First-principles data

The reaction O-H* + Ru(C6H6)(chd) → O-Ru(C6H6)(chd·H)* (Ru(C6H6)(chd) = (benzene)(1,3-cyclohexadiene)ruthenium) at a full inhibitor layer of bis(dimethylamino)dimethylsilane (bound by SiMe2(NMe2)2 + H* → SiC4H12N* + C2H7N; 2.1 per nm²) on amorphous SiO2 with 4.1 OH/nm² (at a gas pressure of 10 Pa, in a 1.45 nm² simulation cell) was studied in transition-state theory on r2SCAN+rVV10 (remark: not checked against measurements; one patch of a glass that a learned potential made; the product can fall back, so it assumes a further step that takes 1 s; the slab has a lower form; with estimated vibrations), where its log10 of the net rate per site in s⁻¹, ignoring competing reactions (150 °C) equals -23.9, its log10 of the net rate per site in s⁻¹, ignoring competing reactions (250 °C) equals -22.3 and its log10 of the net rate per site in s⁻¹, ignoring competing reactions (350 °C) equals -21.1.
Within RPBE//rev-vdW-DF2, CH3NH(ads) → CH3(ads) + NH(ads) on mixed-terminated (Al/Ir) IrAl(110) (remark: not checked against measurements) is found to have a reaction energy (each species adsorbed separately) of 0.01 eV.
gaseous NF2 (name: nitrogen difluoride) was studied in ωB97X-D3(BJ), where its zero-point energy equals 0.171 eV.
the gas-phase dissociative ionization e⁻ + InCl2(NMe3) → InCl2⁺ + NMe3 + 2 e⁻ was studied in PBE0-D3(BJ)//ωB97X-D3(BJ) (remark: not checked against measurements), where its thermochemical threshold energy at 0 K equals 9.24 eV.
the third intermediate in the aqueous cleavage of the Si-O bond of SiF2-O in the ring SiF2O(SiH2O)3 (a cluster model of SiO2) by F⁻ (3 further explicit waters, etchant at 1 mol/L, associative path; at this point: adduct) was studied in B3LYP-D4/C-PCM, where its Si-O distance (bond to the leaving group) equals 1.992 Å.
Within r2SCAN ΔSCF on r2SCAN+rVV10 geometries, an F atom (bonded to Si, and to Ti of the surface; one of 2 alike) of intact adsorbed SiF4 on pristine (001) facet of C54-type TiSi2 (surface concentration Γ = 0.64 nm⁻²) (remark: its lab check passed, but had no case like this; the thin slab distorts; the surface is metastable, as it has a lower form; a bond of the surface opens) is found to have a core-level F 1s binding energy (from the Fermi level, calibrated to one measured line) of 685.82 eV.
Cu on Ti's site in anatase TiO2 in I41/amd (charge +1, spin 2, about Cs symmetry, nucleus: O with 2 Ti at 1.91 to 1.93 Å and 1 Cu at 1.94 Å, 1.94 Å from the atom with the most spin) was studied in r2SCAN on HSE06 geometries (remark: a lower, rearranged state exists; in a test radical the isotropic part was over 25% off the all-electron value), where its isotropic ¹⁷O hyperfine coupling a equals -16.4 MHz and its axial ¹⁷O hyperfine coupling b (A∥ = a + 2b) equals -5.12 MHz.
A surface W atom (bonded to 10 W, and to N of the adsorbate; 0.1 Å above the adsorbate-free surface's top heavy atom; one of 2 alike) beside the adsorbed product of the step SiMe3(NMe2) → SiMe3* + NMe2* on bare W(110) surface (surface concentration Γ = 0.88 nm⁻²) was studied in RPBE ΔSCF on r2SCAN+rVV10 geometries (remark: its lab check passed, but had no case like this; the product may have lower forms), where its core-level W 4f7/2 binding energy (from the Fermi level, calibrated to one measured line) equals 31.21 eV and its core-level W 4f7/2 binding-energy shift (relative to the substrate's own line) equals -0.18 eV.